First-principles data

Q: What does PET-OMat-S (machine-learned potential) give for AlO4ScZn (R3m)?
A: The average volume per atom is 11 Å^3/atom.

Q: What does PBE+SOC give for cubic BaTiO3 (Pm-3m)?
A: The computed band gap Eg is 1.7 eV.
As measured, BaTiO3 (Pm-3m) has a band gap of 3.41 eV (thermal gap from high-temperature equilibrium conductivity (above 600 C), conductivity minimum vs PO2).

Task: estimate the GLLB-SC result for Bi4Se3Te3 (C2).
Answer: computed Eg^dir 1.139 eV

Q: What does DFT (PBEsol) give for an isolated sheet of SbTe2?
A: The lowest optical-branch frequency at the BZ center (negative for an imaginary mode) is 90.88 cm⁻¹.

Q: What does DFT (PBEsol) give for BaO3Ta (Pm-3m)?
A: The bulk modulus B is 196 GPa.

Q: What does GW (G₀W₀@PBE) give for In4S2SeTe (P3m1)?
A: The computed band gap Eg is 0.8 eV.

Q: What does HSE06@PBE give for BiLi2NbO6 (R-3) (+2.4% biaxial strain in the (0001) plane, other dimensions held)?
A: The computed band gap Eg is 2.7 eV.

Q: What does PBEsol+D3 give for cubic tin dioxide (Pa-3)?
A: The me* is 0.09 mₑ.
Measurements on SnO2 (P42/mnm) find an electron mass of 0.3 m_e (density-of-states).

Task: estimate the DFT (PBE) result for O7Sc2Ti2 (C2/m) (remark: doubtful).
Answer: me* 2.94 mₑ

Task: estimate the DFT (PBE) result for C2MoTi (P4/mmm).
Answer: computed band gap Eg 0.0 eV

Q: What does rVV10 give for C4GeSi5 (R3m) (remark: doubtful: it includes the strain energy of another functional's geometry)?
A: The ΔEf is 0.0 eV per atom.

Task: estimate the DFT-LDA result for delta-WN (P-6m2) (+1% biaxial strain in the (0001) plane).
Answer: lowest optical-branch frequency at the BZ center (negative for an imaginary mode) 490.6 cm⁻¹